r²SCAN run on Na2SrO2 (P-3m1), neutral Sr vacancy, 45-atom cell finished: net spin moment of the cell = 2 μB, largest spin moment on one atom = 0.265 μB
EAM (force field) run on NiAgCu3 intermetallic (#160) (remark: without LO-TO splitting) finished: top optical phonon = 258 cm⁻¹
HSEsol+SOC run on ScBiO3 (scandium bismuth oxide) (#14), (100)-oriented surface, d_slab = 13.0 Å finished: calculated band gap = 3.85 eV
r²SCAN+SOC run on In3BiTe4 (indium bismuth telluride) (#139), neutral antisite Bi on the In sublattice (BiIn) (site 2 of 2), 32-site supercell, all Δμ = 0 relative to the elemental phases (remark: doubtful: it includes the strain energy of another functional's geometry) finished: defect formation energy = 0.53 eV